Computed values

According to transition-state theory with Eckart tunneling on PBE0-D3(BJ)//ωB97X-D3(BJ), the gas-phase oxidative addition Ir(MeCp) + NH3 → IrH(MeCp)(NH2) (remark: the same calculation in ωB97M-V missed its lab check on rates; in ωB97M-V at 300 °C it's limited by collisions, so only an upper bound; needs a change of spin, so may be far slower; overstated, as the saddle lies below the reactants; may be far slower at low pressure; strong spin-orbit coupling is left out) has a log10 of the HPL rate coefficient (cm³ molecule⁻¹ s⁻¹) on the triplet PES at 100 °C of -9.3, a log10 of the HPL rate coefficient (cm³ molecule⁻¹ s⁻¹) on the triplet PES at 200 °C of -9.2, a log10 of the HPL rate coefficient (cm³ molecule⁻¹ s⁻¹) on the triplet PES at 300 °C of -9.2 and a log10 of the HPL rate coefficient (cm³ molecule⁻¹ s⁻¹) on the triplet PES at 400 °C of -9.1.
At the transition-state theory with Eckart tunneling on CCSD(T)//ωB97X-D3(BJ) level, the gas-phase ligand-exchange reaction HfCl₄ + Si₂H₆ → HfHCl₃ + SiH₃SiH₂Cl (remark: not checked against measurements; its basis overbinds saddles with such heavy atoms, so the barrier is probably too low) shows a log₁₀ of the second-order rate constant (cm³ molecule⁻¹ s⁻¹) in the infinite-pressure limit at 100 °C of -30.9, a log₁₀ of the second-order rate constant (cm³ molecule⁻¹ s⁻¹) in the infinite-pressure limit at 200 °C of -27.4, a log₁₀ of the second-order rate constant (cm³ molecule⁻¹ s⁻¹) in the infinite-pressure limit at 300 °C of -25.1 and a log₁₀ of the second-order rate constant (cm³ molecule⁻¹ s⁻¹) in the infinite-pressure limit at 400 °C of -23.5.
At the transition-state theory with Eckart tunneling on PW6B95-D3(BJ)//ωB97X-D3(BJ) level, the gas-phase formation of Al(CH₃O)(CH₃)₂ and H₂ from AlH(CH₃)₂ and CH₃OH by protonolysis (remark: the same calculation in ωB97M-V missed its lab check on rates; overstated, as the saddle lies below the reactants) shows a log₁₀ of the second-order rate constant (cm³ molecule⁻¹ s⁻¹) in the infinite-pressure limit at 100 °C of -10.1, a log₁₀ of the second-order rate constant (cm³ molecule⁻¹ s⁻¹) in the infinite-pressure limit at 200 °C of -10.9, a log₁₀ of the second-order rate constant (cm³ molecule⁻¹ s⁻¹) in the infinite-pressure limit at 300 °C of -11.4 and a log₁₀ of the second-order rate constant (cm³ molecule⁻¹ s⁻¹) in the infinite-pressure limit at 400 °C of -11.8.
According to transition-state theory with Eckart tunneling on r2SCAN-D4//ωB97X-D3(BJ), the gas-phase oxidative addition Rh(C2H4)2(acac) + SiH4 → RhH(C2H4)2(SiH3)(acac) (acac: acetylacetonate) (remark: the same calculation in ωB97M-V missed its lab check on rates; may be far slower at low pressure) has a log₁₀ of the second-order rate constant (cm³ molecule⁻¹ s⁻¹) in the infinite-pressure limit at 100 °C of -16.3, a log₁₀ of the second-order rate constant (cm³ molecule⁻¹ s⁻¹) in the infinite-pressure limit at 200 °C of -15.7, a log₁₀ of the second-order rate constant (cm³ molecule⁻¹ s⁻¹) in the infinite-pressure limit at 300 °C of -15.3 and a log₁₀ of the second-order rate constant (cm³ molecule⁻¹ s⁻¹) in the infinite-pressure limit at 400 °C of -15.0.
At the transition-state theory with Eckart tunneling on ωB97M-V//ωB97X-D3(BJ) level, the gas-phase oxidative addition of HI to RhCl(CO) to form RhHClI(CO) (remark: this method missed its lab check on rates; needs a change of spin, so may be far slower; overstated, as the saddle lies below the reactants; may be far slower at low pressure) shows a singlet-channel log₁₀[k∞(100 °C)/(cm³ molecule⁻¹ s⁻¹)] of -9.6, a singlet-channel log₁₀[k∞(200 °C)/(cm³ molecule⁻¹ s⁻¹)] of -9.8, a singlet-channel log₁₀[k∞(300 °C)/(cm³ molecule⁻¹ s⁻¹)] of -10.1 and a singlet-channel log₁₀[k∞(400 °C)/(cm³ molecule⁻¹ s⁻¹)] of -10.3.
According to transition-state theory with Eckart tunneling on PW6B95-D3(BJ)//ωB97X-D3(BJ), the gas-phase ligand-exchange reaction BCl₃ + Si₂H₆ → BHCl₂ + SiH₃SiH₂Cl (remark: not checked against measurements) has a log₁₀ of the second-order rate constant (cm³ molecule⁻¹ s⁻¹) in the infinite-pressure limit at 100 °C of -26.6, a log₁₀ of the second-order rate constant (cm³ molecule⁻¹ s⁻¹) in the infinite-pressure limit at 200 °C of -23.9, a log₁₀ of the second-order rate constant (cm³ molecule⁻¹ s⁻¹) in the infinite-pressure limit at 300 °C of -22.1 and a log₁₀ of the second-order rate constant (cm³ molecule⁻¹ s⁻¹) in the infinite-pressure limit at 400 °C of -20.9.
According to transition-state theory with Eckart tunneling on r2SCAN-D4//ωB97X-D3(BJ), the gas-phase ligand-exchange reaction MoCl₅ + SiH₂I₂ → MoCl₄I + SiH₂ClI (remark: not checked against measurements) has a log₁₀ of the second-order rate constant (cm³ molecule⁻¹ s⁻¹) in the infinite-pressure limit at 100 °C of -24.7, a log₁₀ of the second-order rate constant (cm³ molecule⁻¹ s⁻¹) in the infinite-pressure limit at 200 °C of -22.9, a log₁₀ of the second-order rate constant (cm³ molecule⁻¹ s⁻¹) in the infinite-pressure limit at 300 °C of -21.6 and a log₁₀ of the second-order rate constant (cm³ molecule⁻¹ s⁻¹) in the infinite-pressure limit at 400 °C of -20.7.
At the transition-state theory with Eckart tunneling on PBE0-D3(BJ)//ωB97X-D3(BJ) level, the gas-phase abstraction RuCl4 + H → RuCl3 + HCl (remark: not checked against measurements; in ωB97M-V at 300 °C it's limited by collisions, so only an upper bound; a ground state's spin is unsure; needs a change of spin, so may be far slower; a far lower saddle may exist; overstated, as the saddle lies below the reactants) shows a log₁₀(k∞/cm³ molecule⁻¹ s⁻¹) at 100 °C for the quartet pathway of -8.7, a log₁₀(k∞/cm³ molecule⁻¹ s⁻¹) at 200 °C for the quartet pathway of -8.6, a log₁₀(k∞/cm³ molecule⁻¹ s⁻¹) at 300 °C for the quartet pathway of -8.6 and a log₁₀(k∞/cm³ molecule⁻¹ s⁻¹) at 400 °C for the quartet pathway of -8.5.
According to transition-state theory with Eckart tunneling on ωB97M-V//ωB97X-D3(BJ), the gas-phase reaction HF + Si(NH2)(OSiH3)3 → NH3 + SiF(OSiH3)3 (second reactant: a molecular model of an amino group on oxide; surface modeled: silicon oxynitride) (remark: not checked against measurements; overstated, as the saddle lies below the reactants) has a log₁₀ of the second-order rate constant (cm³ molecule⁻¹ s⁻¹) in the infinite-pressure limit at 100 °C of -16.3, a log₁₀ of the second-order rate constant (cm³ molecule⁻¹ s⁻¹) in the infinite-pressure limit at 200 °C of -16.0, a log₁₀ of the second-order rate constant (cm³ molecule⁻¹ s⁻¹) in the infinite-pressure limit at 300 °C of -15.7 and a log₁₀ of the second-order rate constant (cm³ molecule⁻¹ s⁻¹) in the infinite-pressure limit at 400 °C of -15.5.
According to transition-state theory with Eckart tunneling on ωB97M-V//ωB97X-D3(BJ), the oxidative addition reaction [Ru(tmm)(CO)₂] + Si₂H₆ → [Ru(SiH₃)₂(tmm)(CO)₂] in the gas phase (tmm: trimethylenemethane) (remark: this method missed its lab check on rates; overstated, as the saddle lies below the reactants; may be far slower at low pressure) has a log₁₀ of the second-order rate constant (cm³ molecule⁻¹ s⁻¹) in the infinite-pressure limit at 100 °C of -12.0, a log₁₀ of the second-order rate constant (cm³ molecule⁻¹ s⁻¹) in the infinite-pressure limit at 200 °C of -12.6, a log₁₀ of the second-order rate constant (cm³ molecule⁻¹ s⁻¹) in the infinite-pressure limit at 300 °C of -13.0 and a log₁₀ of the second-order rate constant (cm³ molecule⁻¹ s⁻¹) in the infinite-pressure limit at 400 °C of -13.2.
At the transition-state theory with Eckart tunneling on ωB97M-V//ωB97X-D3(BJ) level, the gas-phase oxidative addition Rh(C2H4)Cp + NH3 → RhH(C2H4)(NH2)Cp (remark: this method missed its lab check on rates; may be far slower at low pressure) shows a log₁₀ of the second-order rate constant (cm³ molecule⁻¹ s⁻¹) in the infinite-pressure limit at 100 °C of -18.6, a log₁₀ of the second-order rate constant (cm³ molecule⁻¹ s⁻¹) in the infinite-pressure limit at 200 °C of -17.6, a log₁₀ of the second-order rate constant (cm³ molecule⁻¹ s⁻¹) in the infinite-pressure limit at 300 °C of -16.8 and a log₁₀ of the second-order rate constant (cm³ molecule⁻¹ s⁻¹) in the infinite-pressure limit at 400 °C of -16.3.
According to transition-state theory with Eckart tunneling on PW6B95-D3(BJ)//ωB97X-D3(BJ), the gas-phase abstraction reaction of Cl atoms with AlH(CH₃)₂ to give AlH(CH₂)(CH₃) and HCl (remark: in ωB97M-V at 300 °C it's limited by collisions, so only an upper bound; overstated, as the saddle lies below the reactants; the pair may be trapped as a complex) has a log₁₀ of the second-order rate constant (cm³ molecule⁻¹ s⁻¹) in the infinite-pressure limit at 100 °C of -9.3, a log₁₀ of the second-order rate constant (cm³ molecule⁻¹ s⁻¹) in the infinite-pressure limit at 200 °C of -9.3, a log₁₀ of the second-order rate constant (cm³ molecule⁻¹ s⁻¹) in the infinite-pressure limit at 300 °C of -9.3 and a log₁₀ of the second-order rate constant (cm³ molecule⁻¹ s⁻¹) in the infinite-pressure limit at 400 °C of -9.3.